Calculated properties

- trigonal Rb2PtC6N6 [P-31m]: GW (G0W0@HSE06) theoretical smallest direct gap 9.773 eV